Simulation summary

* rhombohedral ScZrVNi3 (R3m): DFT (r2SCAN) formation energy per atom -0.32 eV/atom
* monoclinic Li3Cd2RuO6 (C2/m): DFT (r2SCAN) formation energy per atom -1.55 eV/atom
* orthorhombic Y2MnGe4O12 (Cmme): r2SCAN+U formation energy per atom -2.53 eV/atom
* orthorhombic V6SnSb (Amm2): DFT (r2SCAN) formation energy per atom -0.14 eV/atom